DFT results

PET-MAD-S 1.6 (machine-learned potential) run on ordered Ta₀.₅Nb₀.₅N [P6̄m2, #187] finished: bulk modulus B0 = 283 GPa
SevenNet-0 (machine-learned potential) run on AgCu₂Sn [Amm2, #38] finished: modulus of rigidity (Hill average) = 17.64 GPa, E_Hill = 49.92 GPa, Hill-averaged Poisson ratio = 0.415, isotropic aggregate VP = 3.653 km s⁻¹, polycrystalline shear wave velocity = 1.394 km s⁻¹, θD^el = 186.2 K
PBE run on RbSnF₃ [Pm3̄m, #221], in the unit cell of CsSnF₃ finished: calculated minimum direct energy gap = 1.856 eV
PW91 run on nickel monosilicide [F4̄3m, #216] (remark: doubtful: it includes the strain energy of another functional's geometry) finished: total energy with respect to the Pmmn structure = 634.0 meV per atom
PBEsol+D3(BJ) run on Mg₆ZnO₇ [R3̄m, #166] (remark: doubtful: it includes the strain energy of another functional's geometry) finished: heat of formation = -2.70 eV/atom
PBE run on CsBa₂Br₅ [I4/mcm, #140], in the unit cell of CsPb₂Br₅ finished: calculated minimum direct energy gap = 4.199 eV
r2SCAN run on Li₂PtCd [F4̄3m, #216] finished: cell volume per atom = 15.8 Å3/atom
PBE run on TiSiO4 [P2], +1.2% biaxial strain in the (001) plane finished: largest Ti–ligand distance in the first coordination shell = 1.832 Å, out-of-plane strain ε⊥ for the (001) orientation = -0.678 %
PBE run on CsLiCoF₄ [P4/mmm, #123], at 4.5 gigapascals finished: largest local spin magnetic moment μ_spin = 2.405 Bohr magnetons
HSE06@PBE run on ordered GeS₀.₁₂₅Se₀.₃₇₅Te₀.₅ [C2/m, #12] finished: calculated minimum direct energy gap = 0.390 eV
rSCAN run on LaInGa [P6̄m2, #187], in the unit cell of LaHgGa finished: electronic DOS in a window of about ±0.2 eV centered on the Fermi energy = 0.494 states/eV per atom, mean magnitude of the group velocity on the Fermi surface = 5.488 10⁵ m/s
r2SCAN run on magnesium oxide finished: hole effective mass mh* harmonically averaged over directions = 0.892 mₑ
LDA run on ordered GaAs₀.₇₅Sb₀.₂₅ [R3m, #160] finished: heat of formation = -0.25 eV/atom
PBE run on Mn₂AlP [P2₁, #4] finished: crystallographic density Dx = 5.855 g/cm³, mean nearest-neighbour distance = 2.274 Å, lattice parameter along the a axis = 4.533 Å, lattice parameter b = 4.564 Å, length of lattice vector c = 4.611 Å, conventional unit cell angle β = 93.62 degrees
PET-MAD-S 1.6 (machine-learned potential) run on Cd2SSe [P4/mmm] finished: cell volume per atom = 21.6 Å3/atom
r2SCAN run on Sb₂Se₂Te, sheet, uniaxial ΔL/L0 = +0.75% along the in-plane direction orthogonal to a shortest lattice vector (remark: doubtful) finished: hole effective mass mh* harmonically averaged over directions = 0.667 mₑ